[RPBE//rev-vdW-DF2] CH₃C(CH₂)OH on Cu(111) (remark: the same calculation in rev-vdW-DF2 missed its lab check): binding energy to the surface (negative if bound) = 0.22 eV, E_f [CH₄(g)/H₂O(g)/H₂(g) reference] = 3.93 eV